First-principles data

Calculations on Cs$_2$SiZn (Cmcm) with PET-OMat-S (machine-learned potential) yield a formation energy from the elements of -0.01 eV/atom.